- CaMgZnAs2 (P3m1): r2SCAN bulk modulus 59 GPa
- Na4PbSi2Se6 (C2): r2SCAN+rVV10 bulk modulus 32 GPa